compound, system, functional, remark, electron-impact total ionization cross section (TICS) at 8 eV [Å²], electron-impact total ionization cross section (TICS) at 10 eV [Å²], electron-impact total ionization cross section (TICS) at 12 eV [Å²], electron-impact total ionization cross section (TICS) at 15 eV [Å²], electron-impact total ionization cross section (TICS) at 20 eV [Å²], electron-impact total ionization cross section (TICS) at 30 eV [Å²]
gaseous Si(SiCl3), name: (trichlorosilyl)silicon, binary-encounter-Bethe (BEB) theory on G0W0 levels//ωB97X-D3(BJ), not checked against measurements, 0.00940, 0.482, 1.25, 3.60, 7.94, 13.3
gaseous Sc(SH)2, name: bis(sulfanyl)scandium, binary-encounter-Bethe (BEB) theory on G0W0 levels//ωB97X-D3(BJ), not checked against measurements, 0.106, 0.475, 1.94, 4.29, 7.51, 11.2
gaseous WCp(CO)2(NO), name: dicarbonyl(cyclopentadienyl)(nitrosyl)tungsten, binary-encounter-Bethe (BEB) theory on G0W0 levels//ωB97X-D3(BJ), not checked against measurements, 0.0697, 1.08, 2.54, 4.73, 10.0, 18.1
gaseous ScCl, name: scandium monochloride, binary-encounter-Bethe (BEB) theory on G0W0 levels//ωB97X-D3(BJ), not checked against measurements; a ground state's spin is unsure; spin-contaminated, 0.504, 1.18, 1.87, 3.45, 5.40, 7.48